Computed values

compound & case & method & remark & result \\
\hline
TMS-functionalized amorphous SiO2 with 2.1 O-TMS groups/nm² and 2.1 OH groups/nm² & etch step (*O)3Si(OH) + HF(g) + HF(g) → (*O)2SiF(OH) + *OH + HF(g) (HF breaking the Si-O back bond, with a second HF as the proton's relay), initial coordination shell of the reacting Si: 4 O at 1.60, 1.61, 1.62 and 1.65 Å, scissile bond 1.60 Å, supercell area 1.45 nm² & HSE06-D3(BJ)//r2SCAN+rVV10 with a ωB97M-V cluster correction & r2SCAN+rVV10 missed its lab check on barriers; a better way to the gas may need less; a higher saddle may lie on the way; one patch of a glass that a learned potential made; one site of one small amorphous model & effective activation energy E_a,eff (largest rise from any state to any subsequent state, desorption included) 1.52 eV \\
near-surface diffusion of H away from the bulk in Ni/Si-terminated NiSi(010) & b < a < c setting, least strongly bound H of an adlayer of 10.4 nm⁻² (6/cell), others kept on the surface, most stable subsurface site (≤ 2.15 Å deep) → most stable surface site & BEEF-vdW on rescaled rev-vdW-DF2 geometries & not checked against measurements & overall electronic energy barrier (w/o ZPVE) 0.18 eV \\
β-Si3N4(0001) with NH2 at 6.0 × 10¹⁴ cm⁻² and NH at 6.0 × 10¹⁴ cm⁻² & reaction N-H* + Al(NMe2)3 → N-Al(NMe2)2* + HNMe2 (first ligand exchange), simulation box cross-sectional area: 1.50 nm2 & HSE06-D3(BJ)//r2SCAN+rVV10 & r2SCAN+rVV10 missed its lab check on barriers; the path ends above the lowest product, and the step's own rise may be far lower & overall ΔE‡ including the desorption step (greatest rise from any state to any that follows it) 1.51 eV \\
O out-diffusion at the Ru(10-10) surface & 10 O adatoms per cell (14.4 per nm²), the least tightly bound one going from its lowest-energy absorbed state 2.15–4.3 Å deep to the lowest-energy one up to 2.15 Å deep, the rest staying on the surface & r2SCAN+rVV10 on rescaled rev-vdW-DF2 geometries & not checked against measurements & overall electronic energy barrier (w/o ZPVE) 1.41 eV \\
hydroxylated α-Al2O3(0001) with 15.3 bridging OH/nm² & reaction O-H* + (O)2MoF4* → (O)3MoF3* + HF (later ligand exchange; following O-H* + MoF6 → O-MoF5* + HF and then O-H* + O-MoF5* → (O)2MoF4* + HF; the grafted Mo is bonded to two O and one OH of the surface), slab model with a 1.37 nm² lateral cell & RPBE//r2SCAN+rVV10 & r2SCAN+rVV10 missed its lab check on barriers; the path ends above the lowest product, and the step's own rise may be far lower & E_a,overall incl. desorption (largest energy increase from any state to a later one) 0.61 eV \\
LiF(100) surface & ligand transfer F* + Si(CH3)4 → CH3* + SiF(CH3)3, which hands CH3 to a top Li atom (originally bonded to 5 F), periodic surface cell, 1.18 nm² in area & RPBE//r2SCAN+rVV10 & r2SCAN+rVV10 missed its lab check on barriers; a lower path may exist; includes a rearrangement after desorption & E_a,overall (largest rise from any state to a later one, incl. desorption) 3.42 eV \\
outward O diffusion at ScSi(010) (Sc-terminated) & axes c < a < b, 1.7 O atoms/nm², from its most stable site 2.15 to 4.3 Å deep to that up to 2.15 Å deep & rev-vdW-DF2 & not checked against measurements; run without spin, though it may be magnetic & overall electronic energy barrier (w/o ZPVE) 1.14 eV; ZPE correction to E_a -0.01 eV; frequency factor at 300 °C 5.9e+12 s⁻¹ \\
AlN(10-10) surface terminated by one NH2 per top-layer Al and one H per top-layer N & reaction N-H* + N-Ta(NH2)4* → (N)2Ta(NH2)3* + NH3 (condensation; following N-H* + TaCl5 → N-TaCl4* + HCl and then N-TaCl4* + NH3 → N-TaCl3(NH2)* + HCl and then N-TaCl3(NH2)* + NH3 → N-TaCl2(NH2)2* + HCl and then N-TaCl2(NH2)2* + NH3 → N-TaCl(NH2)3* + HCl and then N-TaCl(NH2)3* + NH3 → N-Ta(NH2)4* + HCl; the grafted Ta is bonded to one N of the surface), slab model with a 0.93 nm² lateral cell & ωB97M-V//r2SCAN+rVV10 & not checked against measurements; a surface group had already gained or lost an atom, unlike in the equation; the path ends above the lowest product, and the step's own rise may be far lower; the starting fragment isn't quite the equation's & E_a,overall incl. desorption (largest energy increase from any state to a later one) 1.22 eV \\
bare GaSb(110) & etch step *SbH2 + *SbH → *Sb + SbH3(g) (SbH3 forming from SbH2 and a neighbouring SbH; once the site has reacted with 3 HCl), 1.58 nm² cell & r2SCAN+rVV10 & not checked against measurements; a better way to the gas may need less; a higher saddle may lie on the way; includes a rearrangement after desorption; other bonds change too; the initial surface may have a lower form; the path doesn't form the gaseous product & effective activation energy E_a,eff (largest rise from any state to any subsequent state, desorption included) 1.76 eV \\
HfF4(100) surface & ligand transfer F* + Al(CH3)3 → CH3* + AlF(CH3)2, which hands CH3 to a top Hf atom (originally bonded to 6 F; already with 1 CH3 in place of as many F), periodic surface cell, 1.52 nm² in area & RPBE//r2SCAN+rVV10 & r2SCAN+rVV10 missed its lab check on barriers; a higher saddle may lie on the way; a lower path may exist; a more strongly bound state lies off this path; the product has a lower form; the saddle may be that of another motion & E_a,overall (largest rise from any state to a later one, incl. desorption) 1.05 eV \\
hydrogen in-diffusion at the ferromagnetic nickel(111) surface & most weakly bound H adatom at a coverage of 10.5 atoms/nm² (5 per cell), the rest remaining adsorbed, from its most stable surface site to its most stable subsurface site within 2.15 Å of the surface & r2SCAN+rVV10 on rescaled rev-vdW-DF2 geometries & not checked against measurements & overall electronic energy barrier (w/o ZPVE) 0.86 eV \\
GaF3(01-12) at its fivefold site & ligand transfer F* + SiCl4 → Cl* + SiFCl3, which hands Cl to a top Ga atom (originally bonded to 5 F; already with 1 Cl in place of as many F), 2.01 nm² cell & r2SCAN+rVV10 & this method missed its lab check on barriers; a higher saddle may lie on the way; other bonds change too; the ligand ends on another atom; the saddle covers only a later part of the step & E_a,overall (largest rise from any state to a later one, incl. desorption) 0.36 eV \\
outward diffusion of H at the Mo(100) surface & the most weakly bound atom of an adsorbed layer of 10.1 H atoms/nm² (8 per cell), with the others left on the surface, from its most stable site 2.15 to 4.3 Å deep to that up to 2.15 Å deep & RPBE on rescaled rev-vdW-DF2 geometries & not checked against measurements & overall electronic energy barrier (w/o ZPVE) 0.21 eV \\
H-terminated Ge(100)-(2×1) with one H per dimer atom & reaction Ge-H* + Ti(OiPr)4 → Ge-Ti(OiPr)3* + iPrOH (ligand exchange on a hydrogen-ended surface), slab model with a 1.28 nm² lateral cell & HSE06-D3(BJ)//r2SCAN+rVV10 with a ωB97M-V cluster correction & not checked against measurements; the saddle may be that of another motion & E_a,overall incl. desorption (largest energy increase from any state to a later one) 0.93 eV \\
inward transport of atomic sulfur at the Al3Ti (110) facet terminated by aluminum & 1.4 S atoms/nm², from the most stable surface site to the most stable site 2.15–5 Å below the surface & rev-vdW-DF2 & not checked against measurements; the saddle leads to a state with a displaced host atom & overall electronic energy barrier (w/o ZPVE) 4.64 eV; ZPE correction to E_a -0.01 eV; frequency factor at 300 °C 3.3e+12 s⁻¹ \\
α-AlF3(01-12) with a single AlF3 ad-unit & ligand transfer F* + Ga(NMe2)3 → NMe2* + GaF(NMe2)2, which hands NMe2 to the added Al atom (originally bonded to 5 F), periodic surface cell, 1.92 nm² in area & ωB97M-V//r2SCAN+rVV10 & r2SCAN+rVV10 missed its lab check on barriers; a higher saddle may lie on the way; the product has a lower form; the saddle may be that of another motion & E_a,overall (largest rise from any state to a later one, incl. desorption) 3.02 eV \\
outward diffusion of H at the Si-terminated MnP-type RhSi(011) surface & axes b < a < c, the most weakly bound atom of an adsorbed layer of 10.1 H atoms/nm² (8 per cell), with the others left on the surface, from its most stable site 2.15 to 4.3 Å deep to that up to 2.15 Å deep & rev-vdW-DF2 & not checked against measurements & overall electronic energy barrier (w/o ZPVE) 0.35 eV; ZPE correction to E_a -0.02 eV; frequency factor at 300 °C 1.1e+13 s⁻¹ \\
Rh(111) + 4.0 Br nm⁻² (terrace) & etch step *RhBr2 + *Br → RhBr3(g) (the Rh is an adatom, and takes Br from the terrace), periodic surface cell, 0.99 nm² in area & r2SCAN+rVV10 & not checked against measurements; a higher saddle may lie on the way; r2SCAN+rVV10's magnetism here may be an artefact; the open-shell product is less sure; the saddle may be that of another motion & E_a,overall (largest rise from any state to a later one, incl. desorption) 5.41 eV \\
hydroxylated wurtzite ZnO(0001) with 5.6 bridging OH/nm² & reaction OH* + phenol → OPh* + H2O (surface group's replacement), slab model with a 1.08 nm² lateral cell & ωB97M-V//r2SCAN+rVV10 & not checked against measurements; no saddle was found; the barrier from the intact adsorbed state is unknown; the polar slab has an unscreened field; the product isn't quite the equation's & E_a,overall incl. desorption (largest energy increase from any state to a later one) 1.35 eV \\
B out-diffusion at the Cu(110) surface & 1.8 B/nm², most stable site at 2.15–4.3 Å depth → most stable site at depth ≤ 2.15 Å & rev-vdW-DF2 & not checked against measurements & overall electronic energy barrier (w/o ZPVE) 0.42 eV; ZPE correction to E_a -0.05 eV; frequency factor at 300 °C 1.1e+13 s⁻¹ \\
amorphous HfO2 surface with 6.7 OH nm⁻² & etch step *Hf + *OH + HCl(g) → *Hf-Cl + H2O(g) (HCl turning OH into H2O), periodic surface cell, 1.19 nm² in area & RPBE//r2SCAN+rVV10 & not checked against measurements; a barrierless path may exist; a better way to the gas may need less; a higher saddle may lie on the way; a lower path may exist; one patch of a glass that a learned potential made; the saddle covers only a later part of the step & E_a,overall (largest rise from any state to a later one, incl. desorption) 0.32 eV \\
clean β-Ga2O3(010) surface & etch step *OH + *OH → *O + H2O(g) (H2O forming from OH and a neighbouring OH; once the site has reacted with 2 HF), simulation box with 1.37 nm² in-plane area & RPBE//r2SCAN+rVV10 & not checked against measurements; a better way to the gas may need less; a higher saddle may lie on the way; the initial surface may have a lower form; the saddle covers only a later part of the step; the surface is metastable, as it has a lower form & effective activation energy E_a,eff (largest rise from any state to any subsequent state, desorption included) 2.12 eV \\
Si(110) with a monolayer of H (one on each outermost Si atom) & etch step (*Si)(*SiH)2SiH → the surface without it + SiH2(g) (SiH2 leaving, with its neighbour's H), simulation box with 1.25 nm² in-plane area & r2SCAN+rVV10 & this method missed its lab check on barriers; a spin crossing wasn't calculated; for the first to leave a perfect terrace; the products lie above the transition state; the saddle covers only part of the step & effective activation energy E_a,eff (largest rise from any state to any subsequent state, desorption included) 5.84 eV \\
outward diffusion of B at the Si-terminated tetragonal WSi2(112) surface & 1.2 B atoms/nm², from its most stable site up to 2.15 Å deep to that on the surface & RPBE on rescaled rev-vdW-DF2 geometries & not checked against measurements & overall electronic energy barrier (w/o ZPVE) 0.72 eV \\
OH-covered bixbyite Y2O3(111), bridging OH site density 3.1 per nm² & reaction O-H* + SiH3(NiPr2) → O-SiH3* + HNiPr2 (first ligand exchange), slab model with a 1.94 nm² lateral cell & RPBE//r2SCAN+rVV10 & r2SCAN+rVV10 missed its lab check on barriers; a higher saddle may lie on the way; the path ends above the lowest product, and the step's own rise may be far lower & E_a,overall incl. desorption (largest energy increase from any state to a later one) 1.10 eV \\
H/InN(000-1), with the reaction site excluded from the H coverage & reaction C2H5* + H* → C2H6(g) (recombinative desorption) at two neighbouring top atoms (N-C2H5 and N-H), 0.75 ML H coverage, 1.30 nm² surface cell & RPBE//r2SCAN+rVV10 & r2SCAN+rVV10 missed its lab check on barriers; a spin crossing wasn't calculated & E_a,overall incl. desorption (largest energy increase from any state to a later one) 3.50 eV \\
outward diffusion of N at the Si/Ti-terminated TiSi(210) surface & axes b < c < a, 1.0 N atoms/nm², from its most stable site 2.15 to 4.3 Å deep to that up to 2.15 Å deep & BEEF-vdW on rescaled rev-vdW-DF2 geometries & not checked against measurements & overall electronic energy barrier (w/o ZPVE) 0.77 eV \\
inward diffusion of F at the Ni-terminated δ-Ni2Si(100) surface & axes b < a < c, the most weakly bound atom of an adsorbed layer of 5.7 F atoms/nm² (3 per cell), with the others left on the surface, from its most stable site on the surface to that up to 2.15 Å deep & RPBE on rescaled rev-vdW-DF2 geometries & not checked against measurements; the saddle leads to a state with another adatom moved & overall electronic energy barrier (w/o ZPVE) 3.32 eV \\
hydroxylated hexagonal La2O3(0001), with 10.0 OH per nm² & reaction O-H* + O-Ta(NMe2)4* → (O)2Ta(NMe2)3* + HNMe2 (later ligand exchange; following O-H* + Ta(NMe2)5 → O-Ta(NMe2)4* + HNMe2; the grafted Ta is bonded to one O of the surface), 1.20 nm² cell & HSE06-D3(BJ)//r2SCAN+rVV10 & r2SCAN+rVV10 missed its lab check on barriers; the path ends above the lowest product, and the step's own rise may be far lower & E_a,overall incl. desorption (largest energy increase from any state to a later one) 1.09 eV \\
hydroxylated bixbyite In2O3(111), with 3.4 bridging OH per nm² & etch step *In + *OH + HF(g) + NH3(g) → *In-F + H2O(g) + NH3(g) (HF turning OH into H2O, with NH3 as the proton's relay), 1.78 nm² cell & HSE06-D3(BJ)//r2SCAN+rVV10 & not checked against measurements; a better way to the gas may need less; a higher saddle may lie on the way; includes a rearrangement after desorption; the barrier may be largely the molecule's release from another site; the saddle covers only a later part of the step & effective activation energy E_a,eff (largest rise from any state to any subsequent state, desorption included) 2.11 eV \\
outward F diffusion at the Si-terminated (112) surface of tetragonal MoSi2 & 9.7 F/nm² adlayer (8 per cell), initial state: weakest-bound atom at its most stable site up to 2.15 Å deep, final state: at its most stable surface site, others adsorbed throughout & r2SCAN+rVV10 on rescaled rev-vdW-DF2 geometries & not checked against measurements; a whole plane shifted sideways, so it may depend on the slab's size; a lower route may have been missed & overall electronic energy barrier (w/o ZPVE) 0.85 eV \\
β-ZrF4(100) & ligand transfer F* + SiHCl(CH3)2 → Cl* + SiHF(CH3)2, which hands Cl to a top Zr atom (originally bonded to 6 F), 1.54 nm² cell & r2SCAN+rVV10 & this method missed its lab check on barriers; a more strongly bound state lies off this path & E_a,overall (largest rise from any state to a later one, incl. desorption) 0.87 eV \\